Compound & Symmetry & System & Method & Remark & E$_f$ [eV] \\
\hline
tetragonal KAgSe & #129 & neutral silver vacancy defect, supercell size: 24 atoms, reference: pure elements & DFT (LDA) & - & 0.52 \\
triclinic Ga$_6$Al$_2$N$_3$As$_5$ & #1 & neutral nitrogen vacancy defect (site 1 of 3), supercell size: 32 atoms, reference: pure elements & DFT (LDA) & doubtful: it includes the strain energy of another functional's geometry & 1.87 \\
Pt3Au & Pmmm & neutral Au-on-Pt antisite (next to 2 Au and 10 Pt), 32-atom cell, Pt-rich & hybrid DFT (HSE06) & doubtful: it includes the strain energy of another functional's geometry & -0.15 \\
cubic Sc$_2$IrCu & #225 & neutral copper vacancy defect, supercell size: 32 atoms, reference: pure elements & r²SCAN+SOC & - & 0.45 \\